First-principles data

| crystal | space group | theory | electric field gradient V$_{zz}$ at the Sb site [10²¹ V/m²] | EFG asymmetry parameter η at Sb | highest zero-field quadrupole resonance frequency of antimony-121 [MHz] |
|---|---|---|---|---|---|
| YLa$_{3}$Sb$_{4}$Te$_{4}$ | P4mm | r2SCAN+rVV10 | -45.16 | 0.00 | 177.9 |